DFT results

r2SCAN run on TiCr3N2 in Imm2, on the lattice of TiMo3N2 (remark: doubtful) finished: average nearest-neighbor distance ⟨d_NN⟩ = 1.913 Å, average distance from the Cr site to its 3 nearest neighbors = 2.053 Å
PBEsol run on cubic ZrCo₂ in Fd-3m, cubic, on the lattice of ZrW2 finished: average nearest-neighbor distance ⟨d_NN⟩ = 2.835 Å, average distance from the Co site to its 6 nearest neighbors = 2.681 Å
PBE run on orthorhombic In₃Al₂As₂Sb₃ in Imm2, orthorhombic, -3% uniaxial strain along [001], other dimensions held finished: average nearest-neighbor distance ⟨d_NN⟩ = 2.645 Å, minimum first-shell coordination distance d_min of In = 2.668 Å, first-shell In bond distance (max.) = 2.804 Å
PBEsol run on AlCrP₂S₆, 2D form finished: average nearest-neighbor distance ⟨d_NN⟩ = 2.174 Å, thickness between the outermost atoms = 2.888 Å, unit-cell parameter a = 5.874 Å, average distance from the Cr site to its 6 nearest neighbors = 2.351 Å
LDA run on Pt2PdNiSi4 in Pm, -1.5% biaxial strain in the (010) plane, other dimensions held finished: average nearest-neighbor distance ⟨d_NN⟩ = 2.339 Å, minimum first-shell coordination distance d_min of Pt = 2.323 Å, first-shell Pt bond distance (max.) = 2.808 Å
PBEsol run on tetragonal HfZrO₄ in P-4m2, tetragonal, +3% uniaxial strain along [110], other dimensions held finished: average nearest-neighbor distance ⟨d_NN⟩ = 2.079 Å, minimum first-shell coordination distance d_min of Zr = 2.084 Å, first-shell Zr bond distance (max.) = 2.084 Å
PBE run on monoclinic SiGe₂N₄ in P2₁/m, monoclinic, +3% shear strain between [001] and [010] finished: average nearest-neighbor distance ⟨d_NN⟩ = 1.788 Å, minimum first-shell coordination distance d_min of N = 1.740 Å, first-shell N bond distance (max.) = 1.871 Å
rev-vdW-DF2 run on V2WMoSe8 in P-6m2, on the lattice of V2WMoS8 finished: average nearest-neighbor distance ⟨d_NN⟩ = 2.470 Å, average distance from the Se site to its 3 nearest neighbors = 2.470 Å